DFT results

Task: estimate the r2SCAN on HSE06 geometries result for N on the O site neighboring Si on the In site in bixbyite indium sesquioxide (charge +3, spin 1/2, on the In site with 6 O at a mean 2.19 Å, about C1 symmetry, nucleus: In with 5 O at 2.12 to 2.15 Å, 3.0 Å from the atom with the most spin) (remark: the isotropic part lacks core polarization).
Answer: A_iso(¹¹⁵In) -19.0 MHz and ¹¹⁵In dipolar hyperfine coupling T (A∥ = A_iso + 2T) 0.61 MHz